Calculated properties

When Cr₃Sc₂O₁₂ (No. 148) is calculated with r2SCAN, of the electrons alone, at long wavelengths, the refractive index is 1.859 and the birefringence is 0.060. When Cu₂BaSeS (No. 129) is calculated with r2SCAN, at 300 K with vibrations, the volume at 300 K with vibrations by r2SCAN is 20.77 Å³ per atom. When Pb₃CN₂S₂ (No. 12) is calculated with HSE, the calculated band gap is 2.18 eV. When TlCuSe (P4/nmm) is calculated with GGA-PBE, the net magnetic moment is 0.00 μB per atom. When PaLiP₂ (No. 60) is calculated with r²SCAN, the formation energy is -0.98 eV per atom. When Ga₂ZnY₂O₇ (No. 186) is calculated with r²SCAN, the hole mass in the heaviest direction is 9.65 mₑ, the holes' distance to the next band at their edge is 0.04 eV, the electrons' least distance to the next band, among the states near their edge is 0.00 eV, the holes' least distance to the next band, among the states near their edge is 0.00 eV, the distance from the electrons' edge to the other spin's is 0.00 eV and the distance from the holes' edge to the other spin's is 0.00 eV. We ran r2SCAN+rVV10 on BiCdNa (No. 62) (remark: only rough, in a semimetal) and found that its ratio of the second-greatest to the greatest of the three principal plasma energies is 0.87. When CdYKTe₃ (No. 160) is calculated with DD-r2SCANH with spin-orbit coupling, the excess of the least direct gap over the band gap by DD-r2SCANH is 0.33 eV. When AlBeIrLi (No. 216) (element: Be) is calculated with PBEsol, harmonic, the root-mean-square displacement of Be along one axis at 298 K by PBEsol is 0.106 Å. We ran r2SCAN+rVV10 on ZnSrSb₂ (No. 129) and found that its density is 6.00 g/cm³, its energy above competing phases is -10 meV/atom, its cohesive energy is 2.99 eV/atom and its states at Fermi level is 0.13 per eV per atom. When Heusler InZrNi₂ (No. 225) is calculated with r²SCAN, the net magnetic moment is 0.00 μB per atom. When AlAuHf (No. 194) is calculated with r2SCAN+rVV10, the net magnetic moment is 0.00 μB per atom.